First-principles data

At the rev-vdW-DF2 level, the band of the bend of GeH bonded to Ge and two Si (4 modes per cell) at the reacting site after the step H* + H* → H2(g) (with one atom from each of two neighbouring top atoms that aren't dimerised (GeH-H and GeH-H); each site atom also has an outer H) on Si(001)-(2×1):H surface (2.4 nm² surface cell) (remark: not checked against measurements; the product may have lower forms) shows an integrated IR absorption intensity per cell, polarised along the surface normal of 0.3 km/mol.